Formula  Symmetry  Case  Method  Remark  Result
CaF2  Fm-3m  As on Ca's site  HSE06  the host's gap may be too narrow  (-3/-4) CTL above the VBM 7.99 eV; (-3/-4) CTL below the CBM 1.45 eV
alpha-AlF$_{3}$ (01$\bar{1}$2) slab with one surplus AlF$_{3}$ formula unit on the surface  -  reaction Al* + F* + Sn(acac)2(g) → Al(acac)* + SnF(acac)(g) at the added Al atom (originally bonded to 5 F), 1.92 nm² cell  ωB97M-V//r2SCAN+rVV10  not checked against measurements; a state may be metastable  ΔE of ligand uptake -1.08 eV
initially unpassivated cubic TaN(100) with chlorine adsorbed to an areal density of 1.3 atoms/nm²  -  reaction HCl(g) → Cl(surface) + 1/2 H2(g), 0.77 nm² cell  r2SCAN+rVV10  not checked against measurements; the starting surface has a lower form  ΔE$_{r}$ averaged over coverage from 0 to this value -2.20 eV
N DB with three Ga back bonds near the Si$_{3}$N$_{4}$/GaN interfaces on the polar faces  -  0.8 Å into the GaN from interface 2, the N face, (000-1), of GaN against Si3N4, total charge +1, reaction: N-H + H on an anion → bare N + H2  HSE06  one path at one site in one model; the end was held apart, and is no minimum; a doubtful saddle; no saddle lies above both ends; a lower spin state wasn't relaxed; not checked against measurements  energy of the transition state relative to the final state 0.00 eV
production of CHF$_{2}$⁻ plus CH$_{2}$FCF$_{2}$ by dissociative attachment of a free electron to vapor-phase CHF$_{2}$CF$_{2}$CH$_{2}$F  -  parent molecule: 1,1,2,2,3-pentafluoropropane  r2SCAN-D4//ωB97X-D3(BJ)  not checked against measurements  minimum energy thermochemically required for the reaction at 0 K 3.10 eV
Mo(110), with half a layer of O in threefold hollows (2×1)  -  reaction H2 → H* + H* (dissociative adsorption), 1.12 nm² cell  r2SCAN+rVV10  -  change in activation energy on including ZPE, with the adsorbed state as the initial state -0.06 eV; ZPE(TS) − ZPE(separated reactants) 0.05 eV; ZPE(adsorbed state before reaction) − ZPE(separated reactants) 0.11 eV; ZPE correction to the reaction energy, separated reactants → product 0.08 eV
amorphous SiN:H network in which H makes up 20% of the atoms (Si$_{44}$N$_{62}$H$_{26}$ cell)  -  reaction Si-H + H2 → Si-H + H2 of one molecule with one Si-H bond, at one 1.47 Å bond picked as typical, with the attacked Si bonded to 1 H and 3 N, and the leaving H to 1 Si, with the molecule beside it, before it reacts  r2SCAN+rVV10  the glass is a bond-switching model  atoms-in-molecules (AIM) charge on the Si undergoing attack 2.98 e; net Bader charge on the departing H -0.68 e; Bader charge of the molecule's attacking hydrogen -0.01 e; net Bader charge on the transferring H 0.00 e
reaction of CH$_{3}$C(O)OOH with GeHF(GeH$_{3}$)$_{2}$ in water to give CH$_{3}$COOH and GeHF(GeH$_{3}$)(OGeH$_{3}$)  -  undissociated molecules at 1 mol/L in pure water, no explicit solvent  ωB97M-V/C-PCM//B3LYP-D4  checked against only a few measurements  free energy of reaction ΔG$_{r}$ (T = 25 °C) -363.6 kJ mol⁻¹
β-Si$_{3}$N$_{4}$ (0001) surface with NH$_{2}$ and NH densities of 6.0 and 6.0 nm⁻², respectively  -  reaction N-HfCl3* + N2H4 → N-HfCl2(NHNH2)* + HCl (co-reactant's ligand exchange; following N-H* + HfCl4 → N-HfCl3* + HCl; the grafted Hf is bonded to one N and three NH2 of the surface), 1.50 nm² cell  ωB97M-V//r2SCAN+rVV10  not checked against measurements  pre-reaction adsorption energy, negative when bound -0.70 eV; reaction energy from separated reactants to separated products 0.98 eV; energy change from the separated reactants to the separated products, at the energetically preferred site found 0.86 eV; product-complex energy relative to the separated reactants (products adsorbed, not yet desorbed) 0.42 eV; ΔE$_{des}$ of the gaseous product 0.56 eV
transfer of 2 ZnCl$_{2}$ units from the solid to the gas phase as Zn$_{2}$Cl$_{4}$  -  layered structure, space group P42/nmc, 2 formula units per primitive cell  rev-vdW-DF2  this method missed its lab check on differences between like compounds  change in zero-point vibrational energy (ZPVE) upon sublimation -3.6 kJ mol⁻¹
monoclinic (P21/c) Hf$_{0.5}$Zr$_{0.5}$O$_{2}$ with La on 6.25% and Y on 6.25% of cation sites and compensating vacancies on 3.12% of O sites  -  stress-free, one quasi-random Hf14Zr14La2Y2O62 cell  PBEsol  not checked against measurements  calculated energy gap (counting any defect levels) 3.5 eV
the gas-phase abstraction Hf(CH3O)4 + H → Hf(CH3O)3(HCHO) + H2  -  -  ωB97M-V//ωB97X-D3(BJ)  this method missed its lab check on activation energies  activation enthalpy at 298 K relative to the separated reactants on the doublet surface 20.3 kJ mol⁻¹